Computed values

strontium molybdate (100) (Cmcm, #63), 7.6 Å film by PBEsol -> VBM depth below vacuum 7.49 eV
La2IrPd (Amm2) by r2SCAN -> electronic density of states near the Fermi level (within about 0.2 eV) 0.554 states/eV per atom, avg. Fermi velocity v<sub>F</sub> 5.333 10⁵ m/s
B4NP2As (Cm), Si substituting for B (next to 3 As and 1 P), 1 in 16 by r²SCAN+SOC -> substitution energy 3.12 eV
CaLa<sub>2</sub>HfO<sub>6</sub> (R3, #146), substitutional bismuth impurity at the hafnium site, 1 in 4 by r2SCAN -> total spin moment m<sub>s</sub> of the cell 1 μ_B, largest on-site spin moment 0.167 μ_B
LaIrZn (100) (Pnma, #62), 10.6 Å film by r²SCAN+SOC -> electronic density of states near the Fermi level (within about 0.2 eV) 0.551 states/eV per atom
Mo₂TiWSe₈ (Imm2, #44), neutral selenium-site vacancy (site 4 of 4), supercell of 24 atoms by GFN1-xTB (tight binding) -> electronic density of states near the Fermi level (within about 0.4 eV) 0.464 states/eV per atom
HfNb<sub>2</sub>VN<sub>4</sub> (11-20) (P3m1, #156), 5.9 Å film by PBEsol -> γ<sub>surf</sub> 2.66 J/m^2
LaIr (P6<sub>3</sub>/mmc, #194) by vdW-DF-cx (remark: doubtful: it includes the strain energy of another functional's geometry) -> enthalpy of formation -0.60 eV atom⁻¹
MnPt<sub>2</sub>Zn<sub>8</sub> (Immm, #71) by r2SCAN (remark: not the ground state) -> magnetization M 0.32 μB per atom
MgYAl (10-10) (P6<sub>3</sub>/mmc, #194), 17.4 Å film by r²SCAN+SOC -> electronic density of states near the Fermi level (within about 0.2 eV) 0.610 states/eV per atom
FrMnCl<sub>3</sub> (P6<sub>3</sub>/mmc, #194), substitutional aluminum impurity at the manganese site, 1 in 6 by r2SCAN -> cell parameter a 7.430 angstrom, c 6.109 angstrom, average bond length at the dopant site (6 nearest neighbors) 2.334 angstrom, lattice volume change on a per-atom basis -1.865 %
Ba<sub>4</sub>SrAu<sub>5</sub> (P4/mmm, #123) by PET-MAD-S 1.6 (machine-learned potential) -> modulus of rigidity (Hill average) 18.93 GPa, isotropic Young's modulus in the Voigt–Reuss–Hill (VRH) scheme 49.35 GPa, elastic stiffness c11 68.38 GPa, elastic stiffness c12 27.34 GPa, elastic stiffness c13 29.41 GPa, elastic stiffness c33 67.97 GPa
Cs2ZrSe3 (Cmcm), Hf substituting for Zr, 1 in 4 by HSE06 -> calculated largest eigenvalue gap in the neighborhood of the Fermi level 2.267 eV, calculated occupied-unoccupied gap 2.267 eV
CaCuBi (10-10) (P6<sub>3</sub>mc, #186), 15.9 Å film by PBEsol -> calculated band gap 0.00 eV
hexagonal yttrium disilicide, substitutional magnesium impurity at the yttrium site, 1 in 8 by PBEsol -> substitution energy 2.63 eV
TeSe2 (C2/m), sheet, 3 layers by HSE06+D3 -> energy of cleavage 0.24 J/m^2